Calculated properties

According to HSE06 on r2SCAN geometries, an O atom (bonded to 1 Ga and 2 Zn; 1.99 Å from the defect) at an O vacancy holding two H (charge +2; as one H on metal and a hydroxyl; the missing O was bonded to 2 In, 1 Ga and 1 Zn; nearest metals Ga at 1.7 Å, Zn at 2.2 Å, In at 2.3 Å, In at 2.3 Å and In at 3.7 Å) in amorphous InGaZnO4 quenched at 270 K/ps (remark: such values missed their lab check; a learned potential made the glass) has a quadrupole coupling C_Q of ¹⁷O of 4.64 MHz.
At the B2GP-PLYP-D3(BJ)//ωB97X-D3(BJ) level, gaseous CoClBr2 (name: dibromochlorocobalt) (remark: the triplet is spin-contaminated, so the true gap may differ much) shows an electronic energy of the triplet relative to the quintet of 0.47 eV.
At the r²SCAN level, a complex of a Si vacancy and an O interstitial defect in Si (net spin moment: 1 μB for charge +1, 0 μB for charge 0) (remark: a lower electronic state was found; one charge would lose its carrier to a band; from an extrapolated curve; such barriers missed their lab check, and real ones can be far lower) shows a Marcus capture barrier (hole capture at charge 0) of 0.13 eV.
At the ωB97M-V/SMD//B3LYP-D4 level, HF attack with Si–N bond breaking at the Si(OH)2-NH site of a Si(OH)2NH(SiH2NH) ring cluster representing silicon nitride in aqueous medium (3 more waters included explicitly, 1 mol dm⁻³ etchant, proceeds directly with no adduct) (remark: this method missed its lab check; ωB97M-V's Si-N barriers are far below those from measured etch rates) shows a Gibbs energy barrier at 25 °C (largest rise from the reactants or any minimum reached first, even off the path) of 52.4 kJ/mol, a log10 of the Eyring rate per bond in s⁻¹ (25 °C, 1 mol/L of etchant) of 3.6 and a log10 of the second-order Eyring rate constant per bond in L mol⁻¹ s⁻¹ (25 °C, dilute limit) of 9.2.